Computed values

1. a free-standing (101) film of 8 cation layers cut from polar orthorhombic (Pca21) HfO2, polar axis c, with 1 H2O taken up on each face per 36 Å² cell: PBEsol on r²SCAN+rVV10 geometries (remark: not checked against measurements) E(parent bulk) − E(monoclinic P21/c bulk) 60.0 meV per cation
2. vacuum-separated ZrO<sub>2</sub> (110) slab containing 6 cation planes and constructed from the tetragonal structure (space group P42/nmc), indexed in a 3.6 × 3.6 × 5.2 Å basis, double-sided HCl adsorption, 1 per side per 26 Å² cell: LDA on r²SCAN+rVV10 geometries (remark: not checked against measurements) E(parent bulk) − E(monoclinic P21/c bulk) 54.7 meV per cation